a-Si3N4 with 4.3 NH2/nm² and 4.3 NH/nm², reaction N-H* + HfCp(NMe2)3 → N-Hf(C5H5)(NMe2)2* + HNMe2 (HfCp(NMe2)3 = (cyclopentadienyl)tris(dimethylamido)hafnium) at a full inhibitor layer of pivalic acid (bound by tBuCOOH + NH2* → C5H9O2* + NH3; 3.4 per nm²), supercell area 1.16 nm², p_gas = 10 Pa; transition-state theory on rev-vdW-DF2//r2SCAN+rVV10 (remark: not checked against measurements; from a constrained structure, not a true saddle; its edge-sharing tetrahedra may be unusually reactive; one patch of a glass that a learned potential made; the final products' energy is unknown; the slab has a lower form; with estimated vibrations); log10 of net reaction events per site per second at 150 °C, disregarding competing reactions -122.0; log10 of net reaction events per site per second at 250 °C, disregarding competing reactions -99.5; log10 of net reaction events per site per second at 350 °C, disregarding competing reactions -84.2
hydroxylated m-HfO2(-111) (2.3 terminal OH/nm², 2.3 bridging OH/nm²), reaction OH* + aniline → NHPh* + H2O, supercell area 1.31 nm², p_gas = 10 Pa; transition-state theory on rev-vdW-DF2//r2SCAN+rVV10 (remark: this method missed its lab check on sticking probabilities; a lower path may exist; an unconfirmed saddle; with estimated vibrations); log10 of net reaction events per site per second at 150 °C, disregarding competing reactions -2.5; log10 of net reaction events per site per second at 250 °C, disregarding competing reactions 0.4; log10 of net reaction events per site per second at 350 °C, disregarding competing reactions 0.8; log10 of net reaction events per site per second at 450 °C, disregarding competing reactions 0.9
amorphous SiO2 with 4.1 OH per nm², reaction O-H* + MoCl5 → O-MoCl4* + HCl at a full inhibitor layer of butylphosphonic acid (bound by BuPO3H2 + OH* → PC4H10O3* + H2O; 3.4 per nm²), less one molecule per cell,, 1.45 nm² cell, gas at 10 Pa; transition-state theory on HSE06-D3(BJ)//r2SCAN+rVV10 (remark: not checked against measurements; from a constrained structure, not a true saddle; one patch of a glass that a learned potential made; the separated products may be too high; the slab has a lower form; with estimated vibrations); log10 of net reaction events per site per second at 250 °C, disregarding competing reactions -6.9; log10 of net reaction events per site per second at 400 °C, disregarding competing reactions -2.8; log10 of net reaction events per site per second at 550 °C, disregarding competing reactions -2.2
bare Mo(110) slab, reaction [C6H5N]H* + GaCl3 → [C6H5N]GaCl2* + HCl at a full inhibitor layer of aniline (bound by aniline → C6H6N* + ½ H2; 2.6 per nm²), supercell area 1.54 nm², p_gas = 10 Pa; transition-state theory on rev-vdW-DF2//r2SCAN+rVV10 (remark: not checked against measurements; from a constrained structure, not a true saddle; the true top may be higher; with estimated vibrations); log10 of net reaction events per site per second at 150 °C, disregarding competing reactions -10.4; log10 of net reaction events per site per second at 250 °C, disregarding competing reactions -7.1; log10 of net reaction events per site per second at 350 °C, disregarding competing reactions -5.9
amorphous Al2O3 with 7.2 OH per nm², reaction O-[C4H12NSi]* + Mo(NMe2)4 → O-Mo(NMe2)3* + [C4H12NSi]NMe2 (Mo(NMe2)4 = tetrakis(dimethylamido)molybdenum) at a full inhibitor layer of bis(dimethylamino)dimethylsilane (bound by SiMe2(NMe2)2 + H* → SiC4H12N* + C2H7N; 1.8 per nm²), 1.11 nm² cell, gas at 10 Pa; transition-state theory on rev-vdW-DF2//r2SCAN+rVV10 (remark: not checked against measurements; an unconfirmed saddle; its electronic state is in doubt; one patch of a glass that a learned potential made; the slab has a lower form; with estimated vibrations); log10 of net reaction events per site per second at 150 °C, disregarding competing reactions -32.2; log10 of net reaction events per site per second at 250 °C, disregarding competing reactions -27.1; log10 of net reaction events per site per second at 350 °C, disregarding competing reactions -23.6
bare W(110) slab, reaction HfCl4 → HfCl3* + Cl* at a full inhibitor layer of HCOOH (bound by HCOOH → CHO2* + ½ H2; 7.4 per nm²), less one molecule per cell,, supercell area 1.48 nm², p_gas = 10 Pa; transition-state theory on r2SCAN+rVV10 (remark: not checked against measurements; the product can fall back, so it assumes a further step that takes 1 s; with estimated vibrations); log10 of net reaction events per site per second at 150 °C, disregarding competing reactions -12.1; log10 of net reaction events per site per second at 250 °C, disregarding competing reactions -9.7; log10 of net reaction events per site per second at 350 °C, disregarding competing reactions -8.1
amorphous Ta2O5 with 4.7 OH/nm², reaction O-H* + Ru(EtCp)2 → O-Ru(EtCp)* + EtCpH (Ru(EtCp)2 = bis(ethylcyclopentadienyl)ruthenium) at a full inhibitor layer of (dimethylamino)trimethylsilane (bound by SiMe3(NMe2) + H* → SiC3H9* + C2H7N; 3.9 per nm²), supercell area 1.27 nm², p_gas = 10 Pa; transition-state theory on HSE06-D3(BJ)//r2SCAN+rVV10 (remark: not checked against measurements; crowded by its periodic images; from a constrained structure, not a true saddle; one patch of a glass that a learned potential made; the final products' energy is unknown; the slab has a lower form; with estimated vibrations); log10 of net reaction events per site per second at 150 °C, disregarding competing reactions -78.4; log10 of net reaction events per site per second at 250 °C, disregarding competing reactions -63.8; log10 of net reaction events per site per second at 350 °C, disregarding competing reactions -54.0
amorphous Si2N2O surface terminated with 1.7 NH2, 3.4 OH and 3.4 NH groups per nm², reaction O-H* + HfCp(NMe2)3 → O-Hf(NMe2)3* + CpH (HfCp(NMe2)3 = (cyclopentadienyl)tris(dimethylamido)hafnium), supercell area 1.18 nm², p_gas = 10 Pa; transition-state theory on optB88-vdW//r2SCAN+rVV10 (remark: r2SCAN+rVV10 missed its lab check on sticking probabilities; its edge-sharing tetrahedra may be unusually reactive; one patch of a glass that a learned potential made; the slab has a lower form; with estimated vibrations); log10 of net reaction events per site per second at 150 °C, disregarding competing reactions 0.0; log10 of net reaction events per site per second at 250 °C, disregarding competing reactions -0.6; log10 of net reaction events per site per second at 350 °C, disregarding competing reactions -0.9; log10 of net reaction events per site per second at 450 °C, disregarding competing reactions -1.2
bare Ru(0001), reaction SiH3(NiPr2) → SiH2(NiPr2)* + H* (SiH3(NiPr2) = (diisopropylamino)silane) at a full inhibitor layer of butanethiol (bound by BuSH → C4H9S* + ½ H2; 5.7 per nm²), less one molecule per cell,, 1.57 nm² cell, gas at 10 Pa; transition-state theory on rev-vdW-DF2//r2SCAN+rVV10 (remark: not checked against measurements; from a constrained structure, not a true saddle; other bonds change too; the top may be a constrained point on the way into the layer; with estimated vibrations); log10 of net reaction events per site per second at 150 °C, disregarding competing reactions -9.1; log10 of net reaction events per site per second at 250 °C, disregarding competing reactions -7.7; log10 of net reaction events per site per second at 350 °C, disregarding competing reactions -6.7
bare Cu(111) slab, reaction Hf(NMe2)4 → C8H23HfN4* + H* (by C-H scission; Hf(NMe2)4 = tetrakis(dimethylamido)hafnium) at a full inhibitor layer of pyrrole (bound by pyrrole → C4H4N* + ½ H2; 4.0 per nm²), less one molecule per cell,, supercell area 1.48 nm², p_gas = 10 Pa; transition-state theory on r2SCAN+rVV10 (remark: not checked against measurements; assumes that the H is carried off; with estimated vibrations); log10 of net reaction events per site per second at 150 °C, disregarding competing reactions -1.7; log10 of net reaction events per site per second at 250 °C, disregarding competing reactions -2.4; log10 of net reaction events per site per second at 350 °C, disregarding competing reactions -2.9
TiN(111) capped by 1 ML O in the next-layer N positions, with one in three O bearing H, reaction O-H* + SiMe2(NMe2)2 → O-SiMe2(NMe2)* + HNMe2 (SiMe2(NMe2)2 = bis(dimethylamino)dimethylsilane), supercell area 0.93 nm², p_gas = 10 Pa; transition-state theory on r2SCAN+rVV10 (remark: this method missed its lab check on sticking probabilities; from a constrained structure, not a true saddle; with estimated vibrations); log10 of net reaction events per site per second at 150 °C, disregarding competing reactions -6.3; log10 of net reaction events per site per second at 250 °C, disregarding competing reactions -5.4; log10 of net reaction events per site per second at 350 °C, disregarding competing reactions -4.8; log10 of net reaction events per site per second at 450 °C, disregarding competing reactions -4.3
hydroxylated ZrO2(-111) in the monoclinic phase, with 4.5 bridging OH/nm², reaction Ru(tmm)(CO)3 → Ru(tmm)(CO)2* + CO (Ru(tmm)(CO)3 = tricarbonyl(trimethylenemethane)ruthenium), supercell area 1.33 nm², p_gas = 10 Pa; transition-state theory on ωB97M-V//r2SCAN+rVV10 (remark: r2SCAN+rVV10 missed its lab check on sticking probabilities); log10 of net reaction events per site per second at 150 °C, disregarding competing reactions -9.7; log10 of net reaction events per site per second at 250 °C, disregarding competing reactions -8.0; log10 of net reaction events per site per second at 350 °C, disregarding competing reactions -6.8; log10 of net reaction events per site per second at 450 °C, disregarding competing reactions -6.0
Si(100) (2×1) reconstructed surface with every dimer atom capped by one H, reaction Mo(MeCp)(CO)2(NO) → Mo(MeCp)(CO)(NO)* + CO (Mo(MeCp)(CO)2(NO) = dicarbonyl(methylcyclopentadienyl)(nitrosyl)molybdenum), supercell area 1.18 nm², p_gas = 10 Pa; transition-state theory on optB88-vdW//r2SCAN+rVV10 (remark: r2SCAN+rVV10 missed its lab check on sticking probabilities); log10 of net reaction events per site per second at 150 °C, disregarding competing reactions -11.2; log10 of net reaction events per site per second at 250 °C, disregarding competing reactions -9.3; log10 of net reaction events per site per second at 350 °C, disregarding competing reactions -8.0; log10 of net reaction events per site per second at 450 °C, disregarding competing reactions -7.0
AlN(0001), with NH2 on three in four of the top Al atoms and NH3 on the rest, carrying the product of Mo(CO)6 → Mo(CO)5* + CO, reaction Mo(CO)5* + H2 → Mo(CO)5(H2) (which leaves the surface), supercell area 1.00 nm², p_gas = 10 Pa; transition-state theory on ωB97M-V//r2SCAN+rVV10 (remark: not checked against measurements; the polar slab has an unscreened field); log10 of net reaction events per site per second at 150 °C, disregarding competing reactions -6.1; log10 of net reaction events per site per second at 250 °C, disregarding competing reactions -4.1; log10 of net reaction events per site per second at 350 °C, disregarding competing reactions -2.7; log10 of net reaction events per site per second at 450 °C, disregarding competing reactions -1.7
W native oxide, modeled as a-WO3 with 4.1 OH/nm², reaction [C2H3O2]* + Hf(NMe2)4 → NMe2* + [C2H3O2]Hf(NMe2)3 (Hf(NMe2)4 = tetrakis(dimethylamido)hafnium) at a full inhibitor layer of acetic acid (bound by AcOH + OH* → C2H3O2* + H2O; 3.4 per nm²), less one molecule per cell,, supercell area 1.46 nm², p_gas = 10 Pa; transition-state theory on r2SCAN+rVV10 (remark: not checked against measurements; from a constrained structure, not a true saddle; may be too low, as electrons probably enter the slab's coarsely sampled conduction band; one patch of a glass that a learned potential made; with estimated vibrations); log10 of net reaction events per site per second at 150 °C, disregarding competing reactions -6.9; log10 of net reaction events per site per second at 250 °C, disregarding competing reactions -6.5; log10 of net reaction events per site per second at 350 °C, disregarding competing reactions -6.3
amorphous InGaZnO4 with 6.9 OH/nm², reaction O-[C3H9Si]* + Hf(NMe2)4 → O-Hf(NMe2)3* + [C3H9Si]NMe2 (Hf(NMe2)4 = tetrakis(dimethylamido)hafnium) at a full inhibitor layer of (dimethylamino)trimethylsilane (bound by SiMe3(NMe2) + H* → SiC3H9* + C2H7N; 3.4 per nm²), supercell area 1.16 nm², p_gas = 10 Pa; transition-state theory on rev-vdW-DF2//r2SCAN+rVV10 (remark: not checked against measurements; from a constrained structure, not a true saddle; one patch of a glass that a learned potential made; the slab has a lower form; with estimated vibrations); log10 of net reaction events per site per second at 150 °C, disregarding competing reactions -32.8; log10 of net reaction events per site per second at 250 °C, disregarding competing reactions -27.7; log10 of net reaction events per site per second at 350 °C, disregarding competing reactions -24.1
clean C54-TiSi2(001) surface, reaction [C4H7O]* + Hf(NMe2)4 → NMe2* + [C4H7O]Hf(NMe2)3* (Hf(NMe2)4 = tetrakis(dimethylamido)hafnium) at a full inhibitor layer of butanal (bound by butanal → C4H7O* + H*; 3.8 per nm²), supercell area 1.57 nm², p_gas = 10 Pa; transition-state theory on rev-vdW-DF2//r2SCAN+rVV10 (remark: not checked against measurements; from a constrained structure, not a true saddle; other bonds change too; the product can fall back, so it assumes a further step that takes 1 s; the slab has a lower form; with estimated vibrations); log10 of net reaction events per site per second at 150 °C, disregarding competing reactions -22.1; log10 of net reaction events per site per second at 250 °C, disregarding competing reactions -21.5; log10 of net reaction events per site per second at 350 °C, disregarding competing reactions -21.1